| Formula | Space group | System | Functional | Remark | Result |
|---|---|---|---|---|---|
| yttrium difluoride | I4/mmm, #139 | - | r2SCAN | the magnetic order is undecided | net moment 0.26 μB per atom |
| Zr$_{2}$PSe$_{2}$ | R-3m, #166 | - | r2SCAN+rVV10 | - | volume 22.4 Å³ per atom |
| TiFeCu6Se8 | P-42m | - | r2SCAN | the magnetic order is undecided | net moment 0.14 μB per atom |
| BaMg$_{2}$O$_{3}$ | Immm, #71 | - | r2SCAN+rVV10 | - | energy of formation -2.92 eV per atom |
| La2Ni2I | C2/m | no spin | r2SCAN+rVV10 | - | density 6.71 g/cm³; cohesive energy 4.72 eV/atom; states at Fermi level 0.576 per eV per atom |
| RbBiSe2 | R-3m | - | r2SCAN+rVV10 | - | density 5.94 g/cm³; energy above competing phases -43 meV/atom; cohesive energy 3.11 eV/atom |
| ordered Sc$_{0.25}$Ga$_{0.75}$N | Cm, #8 | - | HSE06 | - | least vertical distance from the electrons' band to the next, near its edge, in HSE06, up to 5 eV 1.74 eV |
| In4BiTe2 | I41/amd | (321) surface | r2SCAN+rVV10 | - | surface energy 0.38 J/m² |